With transition-state theory on r²SCAN+rVV10, we obtain for tricarbonyl(trimethylenemethane)ruthenium adsorbed on a full inhibitor layer of (dimethylamino)trimethylsilane (bound by SiMe3(NMe2) + H* → SiC3H9* + C2H7N; 2.5 per nm²) on hydroxylated SiO2(101) in the α-cristobalite phase with 4.9 single (Q³) silanol sites per nm² (10 Pa gas pressure, 1.63 nm² cell) (remark: not checked against measurements; with estimated vibrations) a log10 of the equilibrium fractional coverage by the intact molecule, ignoring reactions (250 °C) of -9.9.